DFT results

[PW91] V4GeS8 (F-43m): average DOS within approximately ±0.4 eV of the Fermi level = 0.470 states/eV per atom, spin polarization near the Fermi level = -22.76 %, maximum local spin moment = 0.911 μ_B; vs experiment: ordered moment 0.5 μB (for V, neutron diffraction)
[PBE] Ti4Mo4C5 (Cm), +2% biaxial strain in the (010) plane: average DOS within approximately ±0.4 eV of the Fermi level = 0.540 states/eV per atom, strain energy E_s = 12.71 meV per atom, half-trace of the in-plane stress tensor (compression negative) = 8.202 GPa
[r²SCAN] Ti3C2Si (P63/mmc), +0.8% biaxial strain in the (0001) plane: average DOS within approximately ±0.4 eV of the Fermi level = 0.305 states/eV per atom
[PBE] NbV2WSi8 (Pmmm), at 4 GPa: average DOS within approximately ±0.4 eV of the Fermi level = 0.336 states/eV per atom
[PBEsol] Ag7MnAs4 (P-42m), at 1 GPa: average DOS within approximately ±0.4 eV of the Fermi level = 0.334 states/eV per atom, spin polarization near the Fermi level = 22.43 %, maximum local spin moment = 3.046 μ_B
[r²SCAN] ZrSiC2 (Pm): average DOS within approximately ±0.4 eV of the Fermi level = 0.217 states/eV per atom
[optB88-vdW] TaMo3S8 (P-6m2): average DOS within approximately ±0.4 eV of the Fermi level = 0.177 states/eV per atom
[LDA] δ-MoN (P63mc), -1% biaxial strain in the (0001) plane: average DOS within approximately ±0.4 eV of the Fermi level = 0.410 states/eV per atom, strain energy E_s = 4.517 meV per atom, half-trace of the in-plane stress tensor (compression negative) = -6.891 GPa
[WC+SOC] ZrWAlC (P-3m1), P3m1 order with 17% unlike pairs: average DOS within approximately ±0.4 eV of the Fermi level = 0.394 states/eV per atom
[PBEsol] W3MoSi8 (P2/m), -3% biaxial strain in the (010) plane: average DOS within approximately ±0.4 eV of the Fermi level = 0.103 states/eV per atom, strain energy E_s = 49.15 meV per atom, half-trace of the in-plane stress tensor (compression negative) = -21.06 GPa
[PBEsol] Hf2WVO8 (Cmmm), +2% biaxial strain in the (100) plane, other dimensions held: average DOS within approximately ±0.4 eV of the Fermi level = 0.497 states/eV per atom, spin polarization near the Fermi level = 58.68 %, maximum local spin moment = 1.770 μ_B, strain energy E_s = 15.08 meV per atom, half-trace of the in-plane stress tensor (compression negative) = 9.837 GPa
[PBE] TiW2NbCo8 (P3m1): average DOS within approximately ±0.4 eV of the Fermi level = 1.488 states/eV per atom, spin polarization near the Fermi level = -1.60 %, maximum local spin moment = 0.176 μ_B
[PBEsol] Rh5B4 (P63/mmc), at 5 GPa (remark: doubtful): average DOS within approximately ±0.4 eV of the Fermi level = 0.317 states/eV per atom
[PBEsol] TiZr2Ta5Si4 (Cmm2): average DOS within approximately ±0.4 eV of the Fermi level = 0.592 states/eV per atom
[rev-vdW-DF2] HfZr3S8 (Pmmm): average DOS within approximately ±0.4 eV of the Fermi level = 0.226 states/eV per atom
[PBEsol] Ti5SiC6 (P31m): average DOS within approximately ±0.4 eV of the Fermi level = 0.116 states/eV per atom
[LDA] Y5Sb3 (P63/mcm): average DOS within approximately ±0.4 eV of the Fermi level = 0.768 states/eV per atom
[PBEsol] WMo2N3 (C2/m), +1.2% uniaxial strain along [001]: average DOS within approximately ±0.4 eV of the Fermi level = 0.463 states/eV per atom, strain energy E_s = 3.018 meV per atom, axial stress under uniaxial loading (tensile positive) = 8.067 GPa
[rVV10] VAsCl (Amm2): average DOS within approximately ±0.4 eV of the Fermi level = 0.708 states/eV per atom, maximum local spin moment = 1.393 μ_B
[r²SCAN] Ge3Si2C (Cm), +1.5% shear strain between [001] and [010] (remark: doubtful: the cell's symmetry or starting geometry may have kept it from a lower structure): average DOS within approximately ±0.4 eV of the Fermi level = 0.088 states/eV per atom
[LDA] C14 Laves phase ThMn2 (P63/mmc): average DOS within approximately ±0.4 eV of the Fermi level = 1.622 states/eV per atom, spin polarization near the Fermi level = -14.15 %, maximum local spin moment = 2.367 μ_B
[BLYP] CoAg2Al3 (P3m1), spins alternating (0001) planes: average DOS within approximately ±0.4 eV of the Fermi level = 0.582 states/eV per atom, maximum local spin moment = 0.887 μ_B
[PBE] SnSi7C4Ge4 (P3m1), +1.6% biaxial strain in the (0001) plane, other dimensions held: average DOS within approximately ±0.4 eV of the Fermi level = 0.113 states/eV per atom
[LDA] Ti3W2VN6 (Amm2): average DOS within approximately ±0.4 eV of the Fermi level = 0.424 states/eV per atom